Computed values

Formula	Space group	Functional	Result
Sr3IrAg	C2/m	DFT (r2SCAN)	magnetisation 0.014 T; spin polarisation at Fermi level 4 %
Ag3NpF8	I4/mmm	DFT (r2SCAN)	magnetisation 0.13 T; spin polarisation at Fermi level 100 %
Y8GaSn2	C2/m	DFT (r2SCAN)	magnetisation 0.020 T; spin polarisation at Fermi level 5 %
SrCoRuO5	C2/c	r2SCAN+U	magnetisation 0.11 T
Na2TlPuBr6	R3	r2SCAN+rVV10	magnetisation 0.18 T
RbCeSeS	R3m	r2SCAN+rVV10	magnetisation 0.093 T
Rb2FePu3O12	C2/m	r2SCAN+U	magnetisation 0.38 T
Y8Sn5Sb	I-4	DFT (r2SCAN)	magnetisation 0.025 T; spin polarisation at Fermi level 65 %